Simulation summary

Mg2SiO4 in P-3m1, No. 164, biaxial ε_∥ = +1.5%, (0001) plane by G0W0+BSE => refractive index at 589 nm including excitonic effects 1.667; vs measured: unstrained Mg2SiO4 (olivine): refractive index = 1.651 (at 589 nm, mean index)
MgZnS2 in P3m1, +3% uniaxial strain along [1-100] by HSE06+BSE => refractive index at 589 nm including excitonic effects 2.405
YBiO2I2 in P4mm, No. 99, biaxial ε_∥ = +1%, (001) plane by G0W0+BSE => refractive index at 589 nm including excitonic effects 2.538
ordered Ca2Si0.5Ge0.5O4 in F222, No. 22 by HSE06+BSE => refractive index at 589 nm including excitonic effects 1.839
ordered Mg0.75Zn0.25O in Pmmm, No. 47, biaxial ε_∥ = +2.4%, (001) plane by HSE06+BSE => refractive index at 589 nm including excitonic effects 1.945
Rb2Cd2F4BrCl in I4mm, No. 107 by HSE06+BSE => refractive index at 589 nm including excitonic effects 1.726
Mg2ZnO3 in P-6m2, No. 187, +2% biaxial strain in (0001), no Poisson relaxation by G0W0+BSE => refractive index at 589 nm including excitonic effects 1.866
ordered Sr0.5Ca0.5AlSiO4F in C2, No. 5 by HSE06+BSE => refractive index at 589 nm including excitonic effects 1.751